compound, system, theory, remark, initial-state O 1s core-level binding energy shift relative to the O average in the defect-free film [eV], "initial-state contribution to the O 1s binding energy shift, referenced to the same atom with no defect present [eV]"
a-InZnO (In:Zn = 5:1), "O atom (bonded to 3 In; 3.46 Å from the defect) at an O vacancy (charge +2; the missing O was bonded to 3 In; nearest metals In at 2.3 Å, In at 2.5 Å, In at 3.2 Å, In at 3.6 Å and In at 3.7 Å)", DFT-r2SCAN, "not checked against measurements; a learned potential made the glass; includes a lasting rearrangement of the glass; without the cell's charged background, about 0.2 eV higher per unit of positive charge; with the core hole its sign may differ", -0.46, -0.34
"amorphous mixed oxide of indium, gallium and zinc in the atomic proportions 4:1:1", "O atom (bonded to 3 In; 3.71 Å from the defect) at interstitial H (charge +1; as a hydroxyl; nearest metals Zn at 2.4 Å, Ga at 2.5 Å, In at 2.6 Å, In at 2.8 Å and In at 2.9 Å)", DFT-r2SCAN, "not checked against measurements; a learned potential made the glass; without the cell's charged background, about 0.2 eV higher per unit of positive charge; with the core hole its sign may differ", 0.09, -0.08
amorphous In2O3, "O atom (bonded to 3 In; 3.65 Å from the defect) at interstitial H (charge -1; as a hydroxyl; nearest metals In at 2.3 Å, In at 2.7 Å, In at 2.7 Å, In at 2.8 Å and In at 3.1 Å)", DFT-r2SCAN, "not checked against measurements; a learned potential made the glass; it may ionize in a larger cell; metals trap two of the electrons, and in HSE06 such forms are almost never as stable as charge +1; includes a lasting rearrangement of the glass; without the cell's charged background, about 0.2 eV higher per unit of positive charge; with the core hole its sign may differ", -0.15, 0.08
"amorphous mixed oxide of indium, gallium and zinc in the atomic proportions 5:1:6", "O atom (bonded to 2 In and 1 Zn; 2.95 Å from the defect) at an O vacancy holding two H (charge +2; as one H on metal and a hydroxyl; the missing O was bonded to 2 In and 1 Ga; nearest metals Ga at 1.8 Å, In at 2.3 Å, In at 2.4 Å, Zn at 3.4 Å and Zn at 3.7 Å)", DFT-r2SCAN, "not checked against measurements; a learned potential made the glass; without the cell's charged background, about 0.2 eV higher per unit of positive charge; with the core hole its sign may differ", 0.11, 0.36
"amorphous mixed oxide of indium, gallium and zinc in the atomic proportions 3:2:1", "O atom (bonded to 2 In and 1 Ga; 2.79 Å from the defect) at an O vacancy holding one H (charge -1; as H on metal; the missing O was bonded to 2 In and 1 Ga; nearest metals Ga at 1.9 Å, In at 2.3 Å, In at 2.3 Å, In at 3.3 Å and In at 3.5 Å)", DFT-r2SCAN, "not checked against measurements; a learned potential made the glass; it may ionize in a larger cell; metals trap two of the electrons, and in HSE06 such forms are almost never as stable as charge +1; without the cell's charged background, about 0.2 eV higher per unit of positive charge; with the core hole its sign may differ", -0.21, 0.12
a-GaZnO (Ga:Zn = 1:2), "O atom (bonded to 2 Ga and 2 Zn; to 1 Ga and 2 Zn without the defect; 2.64 Å from the defect) at an O vacancy with one H 2.8 Å away (charge -1; as H on metal; the missing O was bonded to 3 Ga; the metals nearest to the vacant site are Ga at 1.5 Å, Ga at 1.6 Å, Ga at 2.5 Å, Zn at 3.3 Å and Zn at 3.7 Å)", DFT-r2SCAN, "not checked against measurements; a learned potential made the glass; metals trap two of the electrons, and in HSE06 such forms are almost never as stable as charge +1; without the cell's charged background, about 0.2 eV higher per unit of positive charge; with the core hole its sign may differ", 0.01, -0.09
a-InZnO (In:Zn = 1:1), "O atom (bonded to 1 In and 3 Zn; 2.62 Å from the defect) at interstitial H (charge +1; as a hydroxyl; nearest metals Zn at 2.5 Å, Zn at 2.5 Å, Zn at 2.5 Å, In at 2.7 Å and In at 2.8 Å)", DFT-r2SCAN, "not checked against measurements; a learned potential made the glass; includes a lasting rearrangement of the glass; without the cell's charged background, about 0.2 eV higher per unit of positive charge; with the core hole its sign may differ", 0.62, 0.36
"amorphous mixed oxide of indium, gallium and zinc in the atomic proportions 4:2:3", "O atom (bonded to 1 In, 1 Ga and 1 Zn; to 2 In, 1 Ga and 1 Zn without the defect; 2.59 Å from the defect) at an O vacancy (charge +2; the missing O was bonded to 4 In; nearest metals In at 2.3 Å, In at 2.5 Å, In at 2.6 Å, Zn at 3.2 Å and In at 3.4 Å)", DFT-r2SCAN, "not checked against measurements; a learned potential made the glass; without the cell's charged background, about 0.2 eV higher per unit of positive charge; with the core hole its sign may differ", -0.07, -0.36
a-InGaO (In:Ga = 3:1), "O atom (bonded to 4 In; 3.15 Å from the defect) at an O vacancy (charge +2; the missing O was bonded to 3 In; nearest metals In at 2.4 Å, In at 2.6 Å, In at 2.8 Å, In at 2.8 Å and Ga at 2.9 Å)", DFT-r2SCAN, "not checked against measurements; a learned potential made the glass; without the cell's charged background, about 0.2 eV higher per unit of positive charge; with the core hole its sign may differ", 0.28, 0.22
"amorphous mixed oxide of indium, gallium and zinc in the atomic proportions 1:4:1", "O atom (bonded to 2 Ga and 1 Zn; 2.94 Å from the defect) at an O vacancy holding one H (charge -1; as H on metal; the missing O was bonded to 1 In, 2 Ga and 1 Zn; nearest metals Zn at 2.1 Å, In at 2.2 Å, Ga at 2.2 Å, Ga at 2.8 Å and Zn at 3.1 Å)", DFT-r2SCAN, "not checked against measurements; a learned potential made the glass; it may ionize in a larger cell; metals trap two of the electrons, and in HSE06 such forms are almost never as stable as charge +1; without the cell's charged background, about 0.2 eV higher per unit of positive charge; with the core hole its sign may differ", 0.21, 0.12
a-GaZnO (Ga:Zn = 5:1), "O atom (bonded to 1 Ga and 2 Zn; 2.72 Å from the defect) at an O vacancy with one H 2.9 Å away (charge -1; as H on metal; the missing O was bonded to 3 Ga; the metals nearest to the vacant site are Ga at 1.5 Å, Ga at 1.6 Å, Ga at 2.1 Å, Ga at 3.1 Å and Ga at 3.5 Å)", DFT-r2SCAN, "not checked against measurements; a learned potential made the glass; metals trap two of the electrons; without the cell's charged background, about 0.2 eV higher per unit of positive charge; with the core hole its sign may differ", -0.46, -0.01
a-GaZnO (Ga:Zn = 1:1), "O atom (bonded to 2 Ga and 1 Zn; 3.01 Å from the defect) at an O vacancy holding two H (charge 0; as two H on metals; the missing O was bonded to 2 Ga and 1 Zn; nearest metals Ga at 1.8 Å, Ga at 2.1 Å, Zn at 2.1 Å, Ga at 3.5 Å and Zn at 3.7 Å)", DFT-r2SCAN, not checked against measurements; a learned potential made the glass; with the core hole its sign may differ, 0.47, 0.21
"amorphous mixed oxide of indium, gallium and zinc in the atomic proportions 1:3:6", "O atom (bonded to 2 Ga and 1 Zn; 2.61 Å from the defect) at an O vacancy (charge +2; the missing O was bonded to 2 Ga and 1 Zn; nearest metals Ga at 2.0 Å, Zn at 2.5 Å, Zn at 3.1 Å, Ga at 3.2 Å and Zn at 3.4 Å)", DFT-r2SCAN, "not checked against measurements; a learned potential made the glass; includes a lasting rearrangement of the glass; without the cell's charged background, about 0.2 eV higher per unit of positive charge; with the core hole its sign may differ", 0.61, 0.43
a-InGaO (In:Ga = 2:1), "O atom (neighbours Ga at 1.84 Å (which has 3 O), In at 2.09 Å (5 O), In at 2.13 Å (6 O); 3.39 Å from the defect) at an O vacancy holding one H (charge -1; as H on metal; the missing O was bonded to 2 In and 2 Ga; nearest metals In at 1.9 Å, Ga at 1.9 Å, Ga at 2.1 Å, In at 2.6 Å and Ga at 3.5 Å)", DFT-r2SCAN, "not checked against measurements; a learned potential made the glass; metals trap two of the electrons, and in HSE06 such forms are almost never as stable as charge +1; without the cell's charged background, about 0.2 eV higher per unit of positive charge; with the core hole its sign may differ", -0.12, -0.56
"amorphous mixed oxide of indium, gallium and zinc in the atomic proportions 2:1:2", "O atom (bonded to 2 In and 1 Zn; 3.15 Å from the defect) at interstitial H (charge -1; as a hydroxyl; nearest metals Zn at 2.5 Å, In at 2.7 Å, In at 2.8 Å, In at 3.0 Å and Zn at 3.1 Å)", DFT-r2SCAN, "not checked against measurements; a learned potential made the glass; metals trap two of the electrons, and in HSE06 such forms are almost never as stable as charge +1; includes a lasting rearrangement of the glass; without the cell's charged background, about 0.2 eV higher per unit of positive charge; with the core hole its sign may differ", -0.47, -0.25
a-GaZnO (Ga:Zn = 1:5), "O atom (bonded to 4 Zn; 3.17 Å from the defect) at interstitial H (charge -1; as H on metal; nearest metals Zn at 1.7 Å, Zn at 1.8 Å, Zn at 2.9 Å, Zn at 3.0 Å and Ga at 3.1 Å)", DFT-r2SCAN, "not checked against measurements; a learned potential made the glass; usually not the lowest form at this charge; without the cell's charged background, about 0.2 eV higher per unit of positive charge; with the core hole its sign may differ", 0.06, 0.10
"amorphous mixed oxide of indium, gallium and zinc in the atomic proportions 1:1:4", "O atom (bonded to 4 Zn; 3.11 Å from the defect) at interstitial H (charge -1; as H on metal; nearest metals Zn at 1.6 Å, Zn at 1.8 Å, Zn at 2.7 Å, Zn at 3.0 Å and Ga at 3.1 Å)", DFT-r2SCAN, "not checked against measurements; a learned potential made the glass; usually not the lowest form at this charge; without the cell's charged background, about 0.2 eV higher per unit of positive charge; with the core hole its sign may differ", 0.27, 0.05
am-InGaZnO4, "O atom (bonded to 2 In and 2 Zn; 3.44 Å from the defect) at interstitial H (charge +1; as a hydroxyl; nearest metals Zn at 2.6 Å, In at 2.6 Å, Ga at 2.6 Å, In at 2.7 Å and Zn at 2.8 Å)", DFT-r2SCAN, "not checked against measurements; a learned potential made the glass; includes a lasting rearrangement of the glass; without the cell's charged background, about 0.2 eV higher per unit of positive charge; with the core hole its sign may differ", 0.17, -0.08
"amorphous mixed oxide of indium, gallium and zinc in the atomic proportions 1:1:2", "O atom (bonded to 1 In, 1 Ga and 1 Zn; 3.01 Å from the defect) at interstitial H (charge -1; as H on metal; nearest metals Zn at 1.7 Å, Ga at 1.7 Å, Zn at 2.6 Å, Ga at 3.2 Å and In at 3.3 Å)", DFT-r2SCAN, "not checked against measurements; a learned potential made the glass; usually not the lowest form at this charge; includes a lasting rearrangement of the glass; without the cell's charged background, about 0.2 eV higher per unit of positive charge; with the core hole its sign may differ", -0.43, 0.09
a-InZnO (In:Zn = 1:5), "O atom (bonded to 4 Zn; 2.72 Å from the defect) at interstitial H (charge -1; as a hydroxyl; nearest metals Zn at 2.4 Å, Zn at 2.4 Å, Zn at 2.4 Å, Zn at 2.6 Å and Zn at 2.7 Å)", DFT-r2SCAN, "not checked against measurements; a learned potential made the glass; metals trap two of the electrons, and in HSE06 such forms are almost never as stable as charge +1; includes a lasting rearrangement of the glass; without the cell's charged background, about 0.2 eV higher per unit of positive charge; with the core hole its sign may differ", 0.12, 0.12
amorphous In-Zn oxide (In:Zn = 1:2), "O atom (bonded to 2 In and 2 Zn; 3.57 Å from the defect) at interstitial H (charge -1; as H on metal; nearest metals Zn at 1.6 Å, In at 1.8 Å, Zn at 2.4 Å, Zn at 2.9 Å and Zn at 3.1 Å)", DFT-r2SCAN, "not checked against measurements; a learned potential made the glass; usually not the lowest form at this charge; without the cell's charged background, about 0.2 eV higher per unit of positive charge; with the core hole its sign may differ", 0.20, -0.04
"amorphous mixed oxide of indium, gallium and zinc in the atomic proportions 1:2:1", "O atom (bonded to 3 Ga; 3.27 Å from the defect) at an O vacancy (charge +2; the missing O was bonded to 2 In, 1 Ga and 1 Zn; nearest metals Ga at 2.1 Å, In at 2.3 Å, Zn at 2.6 Å, In at 3.1 Å and Zn at 3.3 Å)", DFT-r2SCAN, "not checked against measurements; a learned potential made the glass; without the cell's charged background, about 0.2 eV higher per unit of positive charge; with the core hole its sign may differ", 0.22, -0.14
a-InZnO (In:Zn = 2:1), "O atom (bonded to 3 In; to 3 In and 1 Zn without the defect; 3.74 Å from the defect) at interstitial H (charge -1; as H on metal; nearest metals Zn at 1.6 Å, Zn at 1.7 Å, In at 2.9 Å, In at 3.3 Å and Zn at 3.6 Å)", DFT-r2SCAN, "not checked against measurements; a learned potential made the glass; usually not the lowest form at this charge; includes a lasting rearrangement of the glass; without the cell's charged background, about 0.2 eV higher per unit of positive charge; with the core hole its sign may differ", -0.26, -0.42
a-GaZnO (Ga:Zn = 2:1), "O atom (bonded to 3 Ga; 2.93 Å from the defect) at an O vacancy (charge +2; the missing O was bonded to 3 Ga; nearest metals Ga at 1.9 Å, Ga at 1.9 Å, Ga at 2.1 Å, Ga at 3.2 Å and Zn at 3.5 Å)", DFT-r2SCAN, "not checked against measurements; a learned potential made the glass; includes a lasting rearrangement of the glass; without the cell's charged background, about 0.2 eV higher per unit of positive charge; with the core hole its sign may differ", 0.69, -0.05